Simulation summary

## P63/mmc Ti(0001) on Pm-3m BaMoO3(111)
r2SCAN+rVV10 results
work of separation: 3.35 J/m²
shortest distance across: 1.96 Å
contact potential: 0.816 eV

## I41/a CaZnF4(001) on Fd-3m Gd2Ti2O7(100)
r2SCAN+rVV10 results
work of separation: 1.18 J/m²
shortest distance across: 1.87 Å
interface dipole: 0.167 eV

## cubic HfO2(111) covered by hexagonal GaN(0001)A, fit 2
r2SCAN+rVV10 results
work of separation: 2.56 J/m²
shortest distance across: 1.78 Å
interface dipole: 1.10 eV

## SnO2(110) covered by Ni2Ge(101)
r2SCAN+rVV10 results
remark: this method failed a lab check: work of separation
work of separation: 1.41 J/m²

## BaTe(100) covered by SrO(100)
r2SCAN+rVV10 results
work of separation: 0.608 J/m²
shortest distance across: 2.72 Å
interface dipole: -1.30 eV

## Ba3V2O8(01-12) covered by SrF2(110)
r2SCAN+rVV10 results
work of separation: 0.912 J/m²
shortest distance across: 2.38 Å
interface dipole: -0.514 eV

## PdS2(001) covered by NdOCl(001)
r2SCAN+rVV10 results
work of separation: 0.377 J/m²
shortest distance across: 3.29 Å
interface dipole: 0.142 eV

## MgSb2O6(100) covered by ZnSb2O6(100)
r2SCAN+rVV10 results
work of separation: 3.27 J/m²
shortest distance across: 1.99 Å
interface dipole: -0.0622 eV